Simulation summary

1. Na2FeF5 (C2/c): r²SCAN+U nearest neighbours (Fe–F) 1.91 Å, nearest neighbours (Na–F) 2.20 Å
2. C12H14N4O4 (Fdd2): r²SCAN+rVV10 nearest neighbours (H–O) 0.98 Å, nearest neighbours (H–N) 1.04 Å, nearest neighbours (C–H) 1.08 Å, nearest neighbours (C–O) 1.23 Å, nearest neighbours (C–N) 1.34 Å, nearest neighbours (C–C) 1.39 Å